Simulation summary

vdW-DF3-opt1 gives a LaZnAl(110) slab (Pnma) (7.9 Å slab) (remark: doubtful: it includes the strain energy of another functional's geometry) a surface energy σ of 1.41 J/m².